Task: estimate the r2SCAN result for KNa7Ba4Mg4(PO4)8 (P1).
Answer: volume 12.4 Å³/atom

Q: What does HSE06 give for double perovskite La2MgGeO6?
A: The volume is 11.7 Å³/atom.

Q: What does r2SCAN give for Pt2PdSi (Cmcm, No. 63)?
A: The volume is 15.3 Å³/atom.

Task: estimate the r2SCAN result for MgTiN2 (Pnma).
Answer: volume 11.4 Å³/atom

Q: What does r²SCAN+U give for Ni8CoGe7Te8O48 (P312)?
A: The volume is 10.6 Å³/atom.

Q: What does r2SCAN give for CoIrGa2 (Fm-3m, No. 225) (spin-unpolarized)?
A: The volume is 12.8 Å³/atom.

Task: estimate the r2SCAN result for Ba2SrB6S12 (R-3, No. 148).
Answer: volume 23.6 Å³/atom

Task: estimate the HSE06 result for La3Y5Mg4Te4Se12 (Pm).
Answer: volume 31.2 Å³/atom

Q: What does r2SCAN give for MoRh2Pt6 (P-31m, No. 162)?
A: The volume is 14.9 Å³/atom.

Q: What does rev-vdW-DF2 give for Sn4O7(NO3)2 (P21, No. 4)?
A: The volume is 13.0 Å³/atom.

Q: What does r2SCAN give for La3Lu2Al3O12 (Ia-3d, No. 230)?
A: The volume is 13.4 Å³/atom.

Q: What does r²SCAN+rVV10 give for KCaAgSnO4 (P21/c, No. 14)?
A: The volume is 14.8 Å³/atom.